Calculated properties

| compound | space group | system | theory | remark | result | experimental value |
|---|---|---|---|---|---|---|
| YCrMoN4 | Pc | - | r2SCAN | - | magnetic moment 0.00 μB per atom | - |
| HfZn3 | No. 63 | (021) face | r2SCAN | - | surface energy 1.66 J/m² | - |
| Hg2ZnS3 | No. 19 | - | r2SCAN+rVV10 | - | formation energy -0.38 eV per atom | - |
| diiron nitride (Fe2N) | No. 2 | - | r2SCAN | - | formation energy -0.02 eV per atom | Fe2N (phase not stated): formation enthalpy = -3.8 kJ/mol (298 K) |
| Sc3Ti5N8 | No. 166 | - | r2SCAN | - | density 5.01 g/cm³; energy above competing phases 8 meV/atom; cohesive energy 6.64 eV/atom; states at Fermi level 0.36 per eV per atom | - |
| MoMn4C2 | P21 | (21-1) surface | r2SCAN | - | surface energy 2.20 J/m² | - |
| vanadium dioxide (VO2) | No. 15 | - | r2SCAN+U | - | calculated band gap 0.43 eV | VO2 (P21/c): band gap = 0.6 eV |
| CoPd5Si2 | No. 81 | - | r2SCAN | - | density 9.59 g/cm³; energy above competing phases 77 meV/atom; cohesive energy 4.80 eV/atom; states at Fermi level 0.37 per eV per atom | - |
| Nb2VCrAs4 | No. 10 | - | r2SCAN | - | volume 17.3 Å³ per atom | - |
| CoMnN2 | I-42d | j: 1.05, double counting: following, bands: r2scan, kelvin: 600 | r2SCAN+DMFT at 600 K with J = 1.05 eV | - | magnetic ions' share of the states at the poorer edge of the gap by DMFT, taken as 0 if there is no gap or a wide band sets it 0.00 % | - |
| Pd2HfTaSe6 | No. 12 | - | r2SCAN+rVV10 | - | volume 22.8 Å³ per atom | - |
| Ca2Fe3IrGe4 | No. 1 | (001) face | r2SCAN | - | work function 2.39 eV | - |
| LaAl3Te6 | No. 9 | - | r2SCAN+rVV10 | - | magnetic moment 0.00 μB per atom | - |
| NbIn5 | Cmcm | no spin | r2SCAN | - | density 7.46 g/cm³; cohesive energy 3.11 eV/atom; states at Fermi level 0.373 per eV per atom | - |
| HoMnPS | No. 14 | - | r2SCAN+rVV10 | 4f moments left out | largest atomic moment 3.69 μB; magnetisation 0.00 T; lead of parallel spins over the best other order -339 meV per magnetic atom | - |
| RuSi2O6 | No. 136 | - | r2SCAN | - | density 5.36 g/cm³; energy above competing phases 166 meV/atom; cohesive energy 5.88 eV/atom | - |